Computed values

At the hybrid DFT (HSE06) level, a tungsten dopant on a tantalum site (WTa) in LaLu2TaO7 in Cmcm (site fraction 1/4) shows a calculated maximum gap around the Fermi energy of 2.463 eV, a calculated energy separation between the highest filled and lowest empty states of 1.884 eV, a net spin magnetization integrated over the cell of 1 μB and a largest local magnetic moment (spin contribution) of 0.534 μB.

At the sX-LDA level, a silver dopant on an indium site (AgIn) in cadmium indate in I4_1/amd (site fraction 1/8) shows a calculated maximum gap around the Fermi energy of 1.471 eV, a calculated energy separation between the highest filled and lowest empty states of 1.471 eV, a net spin magnetization integrated over the cell of 2 μB and a largest local magnetic moment (spin contribution) of 0.524 μB.

According to hybrid DFT (HSE06), a neutral lanthanum self-interstitial (La_i) in La3CrAlS7 in P6_3 (24-atom simulation cell) (remark: doubtful: the moment doesn't fit the electron count, so bands are partly filled on this k-mesh) has a calculated maximum gap around the Fermi energy of 0.579 eV, a calculated energy separation between the highest filled and lowest empty states of 0.000 eV, a net spin magnetization integrated over the cell of 8 μB and a largest local magnetic moment (spin contribution) of 4.004 μB.

At the r2SCAN0 level, the neutral zinc vacancy (VZn) (6-fold site) in MgZn2WO6 in R3 (40-atom simulation cell) shows a calculated maximum gap around the Fermi energy of 3.816 eV, a calculated energy separation between the highest filled and lowest empty states of 0.738 eV, a net spin magnetization integrated over the cell of 2 μB and a largest local magnetic moment (spin contribution) of 0.257 μB.